Crystal; Symmetry; System; Functional; Remark; Result
AgNCO; No. 11; chlorine replacing oxygen, 1 out of 8; DFT (LDA); doubtful: it includes the strain energy of another functional's geometry; substitution energy 0.59 eV
rhombohedral perovskite KNbO3; -; -; DD-PBE0; -; calculated band gap 3.63 eV
V2MnBr6; No. 12; two-dimensional structure, thickness 1 layer; DFT (LDA); "not the ground state; doubtful: it includes the strain energy of another functional's geometry"; formation energy -0.97 eV/atom
Pt2Si; P-62m; Ni substituting for Pt (11-fold site), 16.7% Ni; SG4; -; density of states within about 0.4 eV of the Fermi level 0.286 states/eV per atom
SrBe2P2(101) surface; No. 139; 10.5 Å thick layer; DFT-r2SCAN; -; ionization potential 5.00 eV
Ti6Al2C; No. 225; -; PBEsol+DMFT; -; calculated band gap 0.00 eV
TiCu2(010) surface; No. 63; 11.3 Å thick layer; DFT-r2SCAN; -; density of states within about 0.4 eV of the Fermi level 0.615 states/eV per atom
HgSnAs2; No. 122; neutral antisite mercury on the arsenic sublattice, vs. pure elements, 32 atoms/cell; DFT-PBEsol; -; formation energy 0.72 eV
InGaAl4Sb6; No. 6; neutral antisite indium on the antimony sublattice (site 6 of 6), vs. pure elements, 48 atoms/cell; SevenNet-l3i5 (machine-learned potential); -; formation energy 0.77 eV
Zn3SSeTe(100) surface; No. 44; 4.0 Å thick layer; DFT-HSE06; -; "mean distance to the nearest neighbour 2.354 Å; distance between the film's outermost nuclei 4.082 Å; shortest distance between two atoms 2.249 Å"
TaRuPd2; P4/mmm; Zr substituting for Ta, 1 in 8; r2SCAN+SOC; -; density of states within about 0.4 eV of the Fermi level 0.665 states/eV per atom
Hf3Zr2C2N3(110) surface; No. 107; 4.6 Å thick layer; SOGGA; doubtful: it includes the strain energy of another functional's geometry; surface energy 2.00 J/m2
MgZr2Pt(110) surface; No. 99; 7.0 Å thick layer; mBEEF; doubtful: it includes the strain energy of another functional's geometry; surface energy 1.51 J/m2
Ru2Si; No. 62; lead replacing ruthenium (site 1 of 2), x_Pb = 6.25%; DFT-PBEsol; -; density of states within about 0.4 eV of the Fermi level 0.760 states/eV per atom
Fe4Pt5Ni(101) surface; No. 123; 10.6 Å thick layer; PET-OMat-S (machine-learned potential); -; surface energy 2.12 J/m2
NpNi2; No. 12; zirconium replacing neptunium, 1 out of 12; DFT (LDA); doubtful: it includes the strain energy of another functional's geometry; substitution energy -1.28 eV
TaRu3; No. 194; -; DFT-PBEsol; -; volume 14.3 Å³/atom
Sc5RuAu4; No. 123; lutetium replacing scandium (site 1 of 3), x_Lu = 20%; SOGGA; -; density of states within about 0.4 eV of the Fermi level 0.660 states/eV per atom
Mg4ZnSn3(110) surface; No. 123; 6.8 Å thick layer; DFT-PBEsol; -; surface energy 0.63 J/m2
SiGe; No. 36; antimony replacing germanium (next to 3 Ge and 1 Si), 1 out of 18; DFT-HSE06; doubtful: it includes the strain energy of another functional's geometry; substitution energy 0.94 eV
Ag6Al(001) surface; No. 12; 18.8 Å thick layer; vdW-DF2; doubtful: it includes the strain energy of another functional's geometry; surface energy 0.75 J/m2
Mg2NiS4; Imma; -; DFT-PBEsol; -; volume 18.5 Å³/atom
Mg2PdSn2; I41/amd; -; r2SCAN+D3(BJ)-ATM; -; volume 21.2 Å³/atom
Hf2TiSe6; No. 162; two-dimensional structure, 2-layer; rVV10; -; cleavage energy 0.42 J/m2